Calculated properties

We ran PBEsol+DMFT on the point defect In_Co (site 2 of 2) in Co3B2O6 kotoite (1 of 12 replaced) (remark: not the ground state) and found that its largest local d moment surviving at long times in the paramagnet is 2.897 Bohr magnetons and its largest equal-time local magnetic moment of any d shell is 2.916 Bohr magnetons.